Computed values

Compound & Space group & System & Method & Remark & E$_{f}$ [eV per atom] \\
\hline
RhCs$_{3}$F$_{6}$ & Fm$\bar{3}$m & - & r2SCAN meta-GGA & - & -2.6 \\
CrRh2 & I4/mmm & - & DFT (PBEsol) & - & -0.1 \\
PdTa & Pm$\bar{3}$m & - & HSE06 hybrid DFT & - & 0.0 \\
RhCaBr$_{6}$ & R$\bar{3}$ & - & DFT-LDA & doubtful: it includes the strain energy of another functional's geometry & -1.3 \\
CdZn3S2Se2 & Pmm2 & - & HSE06 hybrid DFT & - & -0.9 \\
PbBaPCl & R3m & - & DFT-LDA & doubtful: it includes the strain energy of another functional's geometry & -1.2 \\
PbHgSTe & I-4m2 & - & r2SCAN+rVV10 & doubtful: it includes the strain energy of another functional's geometry & -0.3 \\
YNi2B2 & Fddd & - & DFT-LDA & - & -0.5 \\
NiRh$_{5}$ & Cmmm & - & r2SCAN+rVV10 & - & 0.1 \\
HfZnCu$_{2}$S$_{4}$ & I$\bar{4}$ & - & r2SCAN meta-GGA & - & -1.0 \\
ScLa$_{5}$As$_{6}$ & C2/m & - & optB88-vdW & doubtful: it includes the strain energy of another functional's geometry & -1.6 \\
Sn$_{2}$Se$_{3}$ & C2/c & - & PET-OMat-S (machine-learned potential) & - & -0.3 \\
Zn$_{2}$SSe & Pm & - & PET-OMat-S (machine-learned potential) & - & -0.8 \\
CdMg$_{3}$CsAs$_{3}$ & Pmm2 & - & WC & doubtful: it includes the strain energy of another functional's geometry & -0.6 \\
C$_{10}$H$_{7}$F$_{2}$NO$_{3}$S & P$\bar{1}$ & - & r2SCAN+D3(BJ) & - & -0.4 \\
GaYB$_{2}$O$_{6}$ & R$\bar{3}$ & - & MACE-MPA-0+D3(BJ) (machine-learned potential) & - & -2.8 \\
Pd6TeSe7 & Cm & - & r2SCAN meta-GGA & doubtful: it includes the strain energy of another functional's geometry & -0.3 \\
In$_{3}$AsSb$_{2}$ & P$\bar{3}$m1 & P3m1 ordered phase, 17% dissimilar pairs & MS-PBEl & doubtful: it includes the strain energy of another functional's geometry & 0.0 \\
MgZn3Te4 & P-43m & - & HSE06 hybrid DFT & - & -0.7 \\
In2AlGaP2As2 & Ima2 & - & r2SCAN meta-GGA & - & -0.5 \\
Mn$_{7}$Ge & Fm$\bar{3}$m & - & r2SCAN meta-GGA & - & 0.1 \\
TlSbF$_{6}$ & R$\bar{3}$m & R$\bar{3}$m starting geometry & DFT-LDA & - & -2.3 \\
Co$_{3}$B & I$\bar{4}$2m & - & SOGGA & doubtful: it includes the strain energy of another functional's geometry & -0.2 \\
BiPd$_{12}$Y$_{2}$P & I4/mmm & - & DFT (PBEsol) & - & -0.5 \\